According to LDA, β-Mg2P2O7 (C2/m) has a calculated band-gap energy of 5.52 eV.
At the HSE06+D3(BJ) level, C12H12N2Te2 (P-1) shows a calculated band-gap energy of 2.17 eV.
According to HSE06, Cd1 Mg4 S1 Te6 Zn2 (Cm) has a calculated band-gap energy of 2.22 eV.
According to HSE06, vacancy-ordered double perovskite Cs2SnBr6 (Fm-3m) has a calculated band-gap energy of 2.34 eV.
At the HSE06 level, La3CuSnS7 (P63) shows a calculated band-gap energy of 2.97 eV.
According to r2SCAN, Al3 Ir7 (C2/m) (-1% biaxial strain parallel to (010)) has a calculated band-gap energy of 0.00 eV.
At the DD-RSH-CAM level, Ag1 C1 N1 O1 (R3m) shows a calculated band-gap energy of 5.47 eV.
At the HSE06 level, KNa2Cl3 (P-3m1) shows a calculated band-gap energy of 6.37 eV.
At the r2SCAN+D3(BJ) level, C10H16N2O2 (P-1) (at 0.5 GPa) shows a calculated band-gap energy of 3.32 eV.
According to HSEsol, Al4 Ga2 N3 P3 (Cm) has a calculated band-gap energy of 0.99 eV.
According to r2SCAN, Al5 Co6 Ga3 (Pm) has a calculated band-gap energy of 0.00 eV.
At the HSEsol level, Se5 Ta1 (Cmcm) (-1% biaxial strain parallel to (100)) shows a calculated band-gap energy of 0.00 eV.